Simulation summary

[MS2] WAl₅ (space group #182): density of states within about 0.4 eV of the Fermi energy = 0.191 states/eV per atom
[r2SCAN+SOC] HfTiSe₃Te (space group #156), Te-site Bi (BiTe), 1 of 4 replaced: density of states within about 0.4 eV of the Fermi energy = 0.396 states/eV per atom
[optB86b-vdW] FeCo2SiGe (space group Pmma): density of states within about 0.4 eV of the Fermi energy = 0.851 states/eV per atom, spin polarisation near the Fermi level = -30.93 %, maximum site-projected spin moment = 1.984 μ_B
[DFT-LDA] Sc₃CoIn (space group #194): density of states within about 0.4 eV of the Fermi energy = 0.899 states/eV per atom